DFT results

| Crystal | Symmetry | System | Method | Migration barrier for As by vacancies along the easiest path, by a learned potential [eV] |
|---|---|---|---|---|
| rock salt yttrium monoarsenide | Fm3̄m, no. 225 | ion: As, by: vacancy, directions: 1 | a learned potential (on structures that it relaxed and DFT didn't) | 2.94 |